crystal	system	functional	remark	saddle-point energy with respect to the gaseous reactant [eV]
bond-breaking step CH3CH2I* → CH2CH2I* + hydrogen adatom on ruthenium (0001) with a preadsorbed CH3 density of 5.9 nm⁻²	surface cell area 1.02 nm²	r²SCAN+rVV10//rev-vdW-DF2	the same calculation in rev-vdW-DF2 missed its lab check on clean surfaces' barriers; any barrier to entering the layer is left out; the saddle is mainly another motion than the bond's breaking; further bonds break past the saddle; the top lies below the separated reactants or products	-0.84
reaction Rh(acac)3* → Rh(CH3C(O)CHC(CH2)O)(acac)2* + H* on Rh(111) precovered with 5.7 CO per nm²	1.57 nm² cell, acac: acetylacetonate	RPBE//rev-vdW-DF2	any barrier to entering the layer is left out	3.19
N2* dissociation to 2 N* on Mo(110) pre-covered with 10.7 F atoms/nm²	surface cell area 1.12 nm²	rev-vdW-DF2	this method missed its lab check on clean surfaces' barriers; the layer has a lower arrangement that the search missed; the layer rearranges into a higher form than its reference, and a lower one may exist; any barrier to entering the layer is left out	-0.26
surface reaction C2H4_ads → CH2CH_ads + H_ads on Ir(111) with 3.9 × 10¹⁴ cm⁻² of preadsorbed C	surface cell area 1.03 nm²	RPBE//rev-vdW-DF2	the search may have missed a lower arrangement of the layer; any barrier to entering the layer is left out	0.26